Calculated properties

BCuSe2 [Pna21, orthorhombic] | DFT (PBEsol) | transverse wave speed cT in a polycrystalline solid: 3.052 km/s | ΘD (elastic): 396.1 K
PtRhSi2Y [I-4m2, tetragonal], neutral interstitial O atom (O_i), 25-atom cell, from the pure elements | r2SCAN+D3(BJ) | E_form: -2.30 eV
CoSiY [P4/nmm, tetragonal], Ti replacing Y (TiY), 1 in 8 | r2SCAN meta-GGA | substitution energy: 0.61 eV
AlGa2P3 [Cm, monoclinic], neutral Al vacancy (VAl) (site 1 of 2), 36-atom cell, from the pure elements | AM05 (remark: doubtful: it includes the strain energy of another functional's geometry) | E_form: 4.85 eV
ordered Hf0.75Ti0.25Se1.5Te0.5 [P2/m, monoclinic], I replacing Te (ITe), 1 in 4 | OFR2 | density of states N(E) averaged over approximately EF ± 0.4 eV: 0.359 states/eV per atom
MnMo2V6 [C2/m, monoclinic] | HSE06 hybrid DFT | density of states N(E) averaged over approximately EF ± 0.2 eV: 0.823 states/eV per atom
β1-Cu3Al [Fm-3m], W substituting for Cu (next to 4 Al and 4 Cu), 1 in 24 | r2SCAN+D3(BJ)-ATM | substitution energy: 2.01 eV
GaRhZr4 [I422, tetragonal], neutral antisite Rh on the Zr sublattice (RhZr), 24-atom cell, from the pure elements | TM (remark: doubtful: it includes the strain energy of another functional's geometry) | E_form: 0.14 eV
CeCs2I6 [Fm-3m, cubic], (111) face, 13.6 Å film | SevenNet-0 (machine-learned potential) | surface energy per unit area: 0.01 J m⁻²
Co9Hf2Zr [C2/m, monoclinic], neutral Hf vacancy (VHf), 36-atom cell | DFT (PBEsol) | density of states N(E) averaged over approximately EF ± 0.4 eV: 1.352 states/eV per atom | spin polarisation in the vicinity of the Fermi level: -43.81 % | total spin magnetic moment of the cell: 26.99 μB | max. atomic spin moment ms: 1.297 μB
Cs3I5Mn [I4/mcm, tetragonal], neutral Cs vacancy (VCs) (11-fold site), 36-atom cell | r2SCAN meta-GGA | theoretical largest spacing between adjacent energy levels near the Fermi level: 3.129 eV | theoretical ε(lowest unoccupied) − ε(highest occupied): 0.000 eV
ZnSnAsSb [Cc], In substituting for Sn, 1 in 8 | r2SCAN meta-GGA | a-axis lattice constant: 8.609 Å | lattice parameter b: 8.597 Å | lattice constant c: 7.436 Å | mean dopant-site bond length (CN = 4): 2.724 Å | volume change per atom: -0.252 %
Ta3W5 [Im-3m, cubic], neutral W vacancy (VW) (next to 6 Ta and 2 W), 32-atom cell, W-rich | DFT (PBEsol) | E_form: 3.78 eV
HgAs2 [P-3m1], (11-20) surface, 7.4 Å film | HSE06 hybrid DFT | theoretical lowest direct bandgap: 1.101 eV
O4TaW [Pmn21, orthorhombic] | HSE12s+SOC | theoretical band-gap energy: 0.00 eV
AgO4Ru [C2/c, monoclinic], neutral interstitial He atom (He_i), 24-atom cell | DFT (PBEsol) | density of states N(E) averaged over approximately EF ± 0.4 eV: 0.490 states/eV per atom